Simulation summary

| formula | theory | remark | rate constant k(25 °C) per path for descent of the step by hopping [s⁻¹] | rate constant k(100 °C) per path for descent of the step by hopping [s⁻¹] | rate constant k(250 °C) per path for descent of the step by hopping [s⁻¹] | rate constant k(400 °C) per path for descent of the step by hopping [s⁻¹] |
|---|---|---|---|---|---|---|
| one Bi adatom at the A step of Cu(111), the step with a square microfacet | transition-state theory on PBEsol with r2SCAN+rVV10's prefactor | the same calculation in r2SCAN+rVV10 missed its lab check on barriers | 23 | 3100 | 830000 | 1.8e+07 |
| a single Al adatom at a close-packed step of Rh(100) | transition-state theory on PBEsol | the same calculation in r2SCAN+rVV10 missed its lab check on barriers | 4.5e-10 | 1.3e-05 | 1.7 | 1100 |
| lone Zr adatom on stepped Al(111) at the B step (triangular microfacet) | transition-state theory on RPBE with r2SCAN+rVV10's prefactor | the same calculation in r2SCAN+rVV10 missed its lab check on barriers; the adatom is metastable, as it's lower once it enters or rearranges the surface | 0.014 | 9.7 | 17000 | 1.1e+06 |